Calculated properties

As3 Cd2 Cs1 Mg2 in Pmmm by HSE12 → calculated bandgap 1.56 eV
C13H11Br2N2Sb in Cm by HSE06 → calculated bandgap 2.99 eV
CCl4 in C2/c by LDA → calculated bandgap 4.45 eV
C10H2I2O2S2 in P2_1/c, at 4.5 GPa by HSE06+D3(BJ) → calculated bandgap 0.95 eV
Cd1 Li2 S1 Te1 in P3m1, +3% biaxial strain in the (0001) plane by HSE06 → calculated bandgap 2.45 eV
W3MoS2Se4Te2 in P3m1 by HSEsol (remark: doubtful) → calculated bandgap 0.38 eV
Br6 Ca1 Cr1 in R-3 by HSE06 (remark: doubtful: the run may have ended in a false, metastable or unconverged electronic or spin state) → calculated bandgap 0.00 eV
Hf3 S4 Se4 Ti1 in P-3m1, +1.5% biaxial strain in the (0001) plane, other dimensions held by HSE06+D3(BJ) → calculated bandgap 0.69 eV
Hf1 Te1 in I4_1md by MS2 → calculated bandgap 0.00 eV
Sc4AsTeSeS in Imma, Imma order with 100% unlike pairs by HSE06 → calculated bandgap 0.00 eV
Ca3MgZn2N2As2 in Pm by HSE06 → calculated bandgap 1.18 eV
Au8 In1 Sn2 in C2/m, -0.75% biaxial strain in the (001) plane by HISS → calculated bandgap 0.00 eV
Al2 B6 N5 P3 in P3m1, +1% uniaxial strain along [1-100] by HSE06 → calculated bandgap 0.98 eV
TiRuPtZn in I-4m2, on the lattice of TiCoPtZn by HSE06 → calculated bandgap 0.00 eV
P1 Pt1 in R-3m, -1.5% biaxial strain in the (0001) plane by optB88-vdW → calculated bandgap 0.00 eV
Ag2 Gd1 Zn1 in C2/c by PBEsol → calculated bandgap 0.00 eV